## Li₂PdSb [Fm3̄m, cubic]
r2SCAN+rVV10 results
magnetic moment: 0.00 μB/atom

## B₂C₁₈F₁₂O₄ [C2/c, monoclinic]
r²SCAN results
magnetic moment: 0.00 μB/atom

## GaNbO₄ [Cmmm, orthorhombic]
r²SCAN results
magnetic moment: 0.00 μB/atom

## AgGa₃N₂₀O₅₆ [P1, triclinic]
r2SCAN+rVV10 results
remark: the magnetic order is undecided
magnetic moment: 0.03 μB/atom

## Co₃Sn₂ [R3̄m, rhombohedral]
r²SCAN results
remark: the magnetic order is undecided
magnetic moment: 0.92 μB/atom

## Cd₂Hg₂MgTe₅ [I4̄m2, tetragonal]
r2SCANh results
magnetic moment: 0.00 μB/atom

## Pt₂Se₃ [R3̄m, rhombohedral]
r²SCAN results
magnetic moment: 0.00 μB/atom

## Al₄Ho₃Pt₄ [Immm, orthorhombic]
r2SCAN+rVV10 results
remark: 4f moments left out
magnetic moment: 0.00 μB/atom

## HfPd₆Ta [P4/mmm, tetragonal]
r²SCAN results
magnetic moment: 0.00 μB/atom

## Sr2Cd3Ga [Cm]
r²SCAN results
magnetic moment: 0.00 μB/atom

## P₂Pd₁₅ [R3̄, rhombohedral]
r2SCAN+rVV10 results
magnetic moment: 0.00 μB/atom

## RuTcZr₂ [Fm3̄m, cubic]
r²SCAN results
magnetic moment: 0.00 μB/atom

## ScSe₈Zr₄ [R3̄m, rhombohedral]
r²SCAN results
magnetic moment: 0.00 μB/atom

## orthorhombic Sr2Ge [Pnma]
HSE06 results
magnetic moment: 0.00 μB/atom

## C₅Ti₄V [I4/mmm, tetragonal]
r²SCAN results
magnetic moment: 0.00 μB/atom

## Al₅CoGd [P4/mmm, tetragonal]
r²SCAN results
magnetic moment: 0.00 μB/atom